Task: estimate the DFT-LDA result for ordered Mg0.5Zn0.5O (space group P3m1, No. 156) (+3% isotropic strain within the (0001) plane).
Answer: perpendicular strain ε⊥ along the (0001) normal -4.767 %

Task: estimate the PBE+D3(BJ) result for Bi3SbTe6 (space group R3m, No. 160) (-2% isotropic strain within the (0001) plane).
Answer: perpendicular strain ε⊥ along the (0001) normal 2.178 %

Task: estimate the DFT (PBE) result for Li2MgSnGe2 (space group R3m, No. 160) (+1.6% isotropic strain within the (0001) plane).
Answer: perpendicular strain ε⊥ along the (0001) normal -0.721 %

Task: estimate the DFT (PBEsol) result for ordered Sc0.6Al0.4N (space group R-3m, No. 166) (-3% isotropic strain within the (0001) plane).
Answer: perpendicular strain ε⊥ along the (0001) normal 1.185 %